First-principles data

r²SCAN predicts that V2W2CN in I-4m2 has an E_f of -0.42 eV per atom.
LDA predicts that D019 Ti₃Ga has an E_f of -0.37 eV per atom.
r²SCAN predicts that Rb₄HICl₂ in Cmmm has an E_f of -1.62 eV per atom.
GGA-PBEsol gives SrTiNb₂O₈ in C2/m an E_f of -2.85 eV per atom.
r²SCAN predicts that Y2N in R-3m has an E_f of -1.24 eV per atom.
LAK predicts that MoZnAl₂ in I-4m2 has an E_f of -0.31 eV per atom.
WC gives TiNiSi4 in P4/mmm (remark: doubtful: it includes the strain energy of another functional's geometry) an E_f of -0.42 eV per atom.
GGA-PBEsol gives InBN₂ in P-4m2 an E_f of -0.12 eV per atom.
PET-MAD-S 1.6 (machine-learned potential) predicts that FrBiBr6 in R-3 has an E_f of -0.95 eV per atom.
SOGGA predicts that Ta₄GaZnC₂ in P-6m2 has an E_f of -0.51 eV per atom.
optB88-vdW predicts that Zn2Ga2S5 in P-3m1 has an E_f of -0.77 eV per atom.
PET-MAD-S 1.6 (machine-learned potential) gives LiCuZn₂ in P6₃/mmc an E_f of -0.08 eV per atom.
AM05 gives Ti4MoV3C4 in R3m (remark: doubtful: it includes the strain energy of another functional's geometry) an E_f of -0.48 eV per atom.
GGA-PBEsol predicts that Pd₂GeSb in Pmc2₁ has an E_f of -0.42 eV per atom.
LAK gives FrK2F3 in P-3m1 an E_f of -2.93 eV per atom.
HSE gives V₂W₂C₃ in Imm2 (remark: doubtful: it includes the strain energy of another functional's geometry) an E_f of -0.26 eV per atom.
OFR2 predicts that ZnLi₃ in I4/mmm (remark: doubtful: it includes the strain energy of another functional's geometry) has an E_f of -0.08 eV per atom.
HSE predicts that Al₂C₃N₆ in R-3c has an E_f of -0.44 eV per atom.
r2SCAN+SOC predicts that Ag₂MgSnCl₆ in R3 has an E_f of -1.21 eV per atom.
LDA predicts that ordered In₀.₄Ga₀.₄Al₀.₂P in I-4m2 (remark: doubtful: it includes the strain energy of another functional's geometry) has an E_f of -0.36 eV per atom.
r²SCAN predicts that SrTi₂N₃ in Immm has an E_f of -1.68 eV per atom.
r²SCAN predicts that ordered K₀.₂₅Rb₀.₇₅F₂ in Immm has an E_f of -1.82 eV per atom.
SevenNet-l3i5 (machine-learned potential) gives CuHg2BS4 in I-4 an E_f of -0.22 eV per atom.
HSE gives Ti₂Mo₂Ru in I4/mmm an E_f of -0.51 eV per atom.